When a Ca_Al center in sapphire (Al2O3) (charge 0, spin 1/2, about C1 symmetry, nucleus: Al with 6 O at 1.80 to 2.03 Å, 1.96 Å from the atom with the most spin) is calculated with r2SCAN on HSE06 geometries, the ²⁷Al quadrupolar coupling constant is 4.87 MHz and the integrated spin magnetization in the atom's Voronoi volume is -0.006 electrons.
When the Sc_Al-Y_Al complex in wurtzite AlN in No. 186 (charge -1, spin 1/2, about C1 symmetry, nucleus: Al with 4 N at 1.87 to 1.90 Å, 5.31 Å from the atom with the most spin) is calculated with DD-PBE0 on HSE06 geometries, the ²⁷Al quadrupolar coupling constant is 2.37 MHz and the integrated spin magnetization in the atom's Voronoi volume is 0.007 electrons.